Calculated properties

## OH⁻-mediated Si–Si scission of Si(OH)3-Si(OH)3 (a cluster representing silicon) in aqueous medium, extra explicit waters: 3, etchant: 1 M, mechanism: associative
r2SCAN-D4/SMD//B3LYP-D4 results
remark: this method missed its lab check
Gibbs free energy change from the separated reactants to the product complex at 25 °C: -166.4 kJ/mol

## the aqueous cleavage of the In-As bond of In(OH)2(H2O)-AsH2 (a cluster model of InAs) by HF, 1 further explicit water, etchant at 1 mol/L, a path on which the metal first binds the new group
ωB97M-V/SMD//B3LYP-D4 results
remark: this method missed its lab check; includes the metal's uptake of water; the metal may hold too few waters
Gibbs free energy change from the separated reactants to the product complex at 25 °C: 21.2 kJ/mol

## aqueous cleavage of the Si-Si bond of SiH(OSiH3)2-SiH3 (a cluster model of silicon's native oxide) by OH⁻ with N(CH3)4⁺, 3 more waters included explicitly, 1 mol dm⁻³ etchant with its components already associated, proceeds associatively
ωB97M-V/C-PCM//B3LYP-D4 results
remark: this method missed its lab check
Gibbs free energy change from the separated reactants to the product complex at 25 °C: -136.6 kJ/mol

## Si-O bond rupture in the Si(C3H7)(OH)2-OSiH3 model cluster by H3PO4-assisted water attack in aqueous solution, representing a low-k film or a silane monolayer, extra explicit waters: 3, etchant: 1 M, mechanism: associative
r2SCAN-D4/SMD//B3LYP-D4 results
remark: this method missed its lab check
Gibbs free energy change from the separated reactants to the product complex at 25 °C: 21.5 kJ/mol

## the aqueous cleavage of the Si-O bond of Si(CH3)F2-OSiH3 (a cluster model of a low-k organosilicate) by HF, 3 further explicit waters, etchant at 1 mol/L, associative path
PBE0-D3(BJ)/SMD//B3LYP-D4 results
remark: this method missed its lab check
Gibbs free energy change from the separated reactants to the product complex at 25 °C: 35.7 kJ/mol

## the aqueous cleavage of the Si-O bond of SiF3-OSi(OH)3 (a cluster model of SiO2) by OH⁻, 1 further explicit water, etchant at 1 mol/L, associative path
r2SCAN-D4/SMD//B3LYP-D4 results
remark: this method missed its lab check; with so few waters the separated reactants lie too high, so the etchant seems too reactive
Gibbs free energy change from the separated reactants to the product complex at 25 °C: -108.8 kJ/mol

## breaking of the Si-Ge bond in a cluster model of SiGe, Si(GeH3)(OH)2-GeH3, on reaction with HF2⁻ in the aqueous phase, extra explicit waters: 6, etchant: 1 M, mechanism: associative
PBE0-D3(BJ)/SMD//B3LYP-D4 results
remark: this method missed its lab check
Gibbs free energy change from the separated reactants to the product complex at 25 °C: -69.8 kJ/mol

## F⁻-induced scission of the Sc–O bond of Sc(OH)2(H2O)-OSi(OH)3 (a model cluster for Sc silicate) in water, pathway with the entering group first bound to the metal, at 1 M etchant with 3 more explicit waters
LC-ωPBE-D3(BJ)/SMD//B3LYP-D4 results
remark: this method missed its lab check; includes the metal's uptake of water; the metal may hold too few waters; forms with a further bridge, which can be much lower, were left out
Gibbs free energy change from the separated reactants to the product complex at 25 °C: -35.8 kJ/mol